- BaSrZrPbO6 (space group Pmmm): MACE-MPA-0 (machine-learned potential) lowest zone-center optical phonon frequency (negative if imaginary) -130.3 cm^-1
- BeBr2 (space group Ibam): PBE+D3(BJ) lowest zone-center optical phonon frequency (negative if imaginary) 49.06 cm^-1